Computed values

| formula | space group | functional | result |
|---|---|---|---|
| Cu2CdSiSe2S2 | C2 | DFT-r2SCAN | rms displacement along one axis at 298 K (Cu) 0.132 Å; rms displacement along one axis at 298 K (Cd) 0.125 Å; rms displacement along one axis at 298 K (Si) 0.087 Å; rms displacement along one axis at 298 K (Se) 0.098 Å; rms displacement along one axis at 298 K (S) 0.098 Å |
| POF | P21 | r2SCAN+rVV10 | rms displacement along one axis at 298 K (P) 0.158 Å; rms displacement along one axis at 298 K (O) 0.168 Å; rms displacement along one axis at 298 K (F) 0.203 Å |
| Na5TlF8 | I-4 | DFT-r2SCAN | rms displacement along one axis at 298 K (Na) 0.136 Å; rms displacement along one axis at 298 K (Tl) 0.090 Å; rms displacement along one axis at 298 K (F) 0.118 Å |
| ordered AgGaSe1.5S0.5 | C2 | DFT-r2SCAN | rms displacement along one axis at 298 K (Ag) 0.179 Å; rms displacement along one axis at 298 K (Ga) 0.111 Å; rms displacement along one axis at 298 K (Se) 0.118 Å; rms displacement along one axis at 298 K (S) 0.119 Å |
| Ca2ScAlS5 | Cmc21 | DFT-r2SCAN | rms displacement along one axis at 298 K (Ca) 0.115 Å; rms displacement along one axis at 298 K (Sc) 0.089 Å; rms displacement along one axis at 298 K (Al) 0.091 Å; rms displacement along one axis at 298 K (S) 0.094 Å |
| Ag2CdSiSeS3 | Cm | DFT-r2SCAN | rms displacement along one axis at 298 K (Ag) 0.200 Å; rms displacement along one axis at 298 K (Cd) 0.146 Å; rms displacement along one axis at 298 K (Si) 0.103 Å; rms displacement along one axis at 298 K (Se) 0.137 Å; rms displacement along one axis at 298 K (S) 0.129 Å |
| CuHg2BS4 | I-4 | DFT-r2SCAN | rms displacement along one axis at 298 K (Cu) 0.125 Å; rms displacement along one axis at 298 K (Hg) 0.148 Å; rms displacement along one axis at 298 K (B) 0.090 Å; rms displacement along one axis at 298 K (S) 0.098 Å |
| BaAg2SnSe4 | I222 | r2SCAN+rVV10 | rms displacement along one axis at 298 K (Ag) 0.179 Å; rms displacement along one axis at 298 K (Ba) 0.124 Å; rms displacement along one axis at 298 K (Sn) 0.112 Å; rms displacement along one axis at 298 K (Se) 0.123 Å |
| MgInGaF6 | P312 | DFT-r2SCAN | rms displacement along one axis at 298 K (Mg) 0.117 Å; rms displacement along one axis at 298 K (In) 0.180 Å; rms displacement along one axis at 298 K (Ga) 0.111 Å; rms displacement along one axis at 298 K (F) 0.139 Å |
| V2O5 | Cc | DFT-r2SCAN | rms displacement along one axis at 298 K (V) 0.099 Å; rms displacement along one axis at 298 K (O) 0.128 Å |
| Y2MnO4(AsO4) | I-4m2 | r2SCAN+U | rms displacement along one axis at 298 K (Y) 0.067 Å; rms displacement along one axis at 298 K (Mn) 0.065 Å; rms displacement along one axis at 298 K (As) 0.063 Å; rms displacement along one axis at 298 K (O) 0.093 Å |
| CuAu2PS4 | P1 | DFT-r2SCAN | rms displacement along one axis at 298 K (Cu) 0.146 Å; rms displacement along one axis at 298 K (Au) 0.130 Å; rms displacement along one axis at 298 K (P) 0.094 Å; rms displacement along one axis at 298 K (S) 0.112 Å |
| Na2ZnGe2S6 | Cc | DFT-r2SCAN | rms displacement along one axis at 298 K (Na) 0.199 Å; rms displacement along one axis at 298 K (Zn) 0.129 Å; rms displacement along one axis at 298 K (Ge) 0.110 Å; rms displacement along one axis at 298 K (S) 0.131 Å |
| Nb2Co7 | Fmmm | DFT-r2SCAN | rms displacement along one axis at 298 K (Nb) 0.073 Å; rms displacement along one axis at 298 K (Co) 0.073 Å |
| Mg3Al2Se6 | R3 | r2SCAN+rVV10 | rms displacement along one axis at 298 K (Mg) 0.125 Å; rms displacement along one axis at 298 K (Al) 0.110 Å; rms displacement along one axis at 298 K (Se) 0.116 Å |
| MgBeS2 | Cm | DFT-r2SCAN | rms displacement along one axis at 298 K (Mg) 0.100 Å; rms displacement along one axis at 298 K (Be) 0.097 Å; rms displacement along one axis at 298 K (S) 0.088 Å |